- Cu₂GeTeS₂ (space group Imm2): r²SCAN shear modulus 33 GPa, elastic modulus (E) 86 GPa
- In₆S₇ (space group P2₁/m): r2SCAN+rVV10 shear modulus 24 GPa, elastic modulus (E) 62 GPa
- Hf₂InP (space group P6₃/mmc): r2SCAN+rVV10 shear modulus 62 GPa, elastic modulus (E) 159 GPa
- α-Ti₃O₅: r²SCAN shear modulus 68 GPa, elastic modulus (E) 183 GPa
- ordered In₀.₂₅Al₀.₇₅As (space group P4̄3m): r²SCAN shear modulus 40 GPa, elastic modulus (E) 101 GPa
- Sc₂SiTe₄ (space group C2/m): r2SCAN+rVV10 shear modulus 26 GPa, elastic modulus (E) 64 GPa
- Sn₄SbSe₇ (space group Cm): r2SCAN+rVV10 shear modulus 17 GPa, elastic modulus (E) 43 GPa
- CdZnGe₂As₄ (space group I4̄): r2SCAN+rVV10 shear modulus 37 GPa, elastic modulus (E) 93 GPa
- Ti₄CN (space group P2₁/c): r2SCAN+rVV10 shear modulus 129 GPa, elastic modulus (E) 322 GPa
- SrZnOTe (space group P6₃mc): r²SCAN shear modulus 27 GPa, elastic modulus (E) 69 GPa
- GePN₃ (space group Cc): r²SCAN shear modulus 93 GPa, elastic modulus (E) 221 GPa
- NbW2B4 (space group Immm): r²SCAN shear modulus 220 GPa, elastic modulus (E) 542 GPa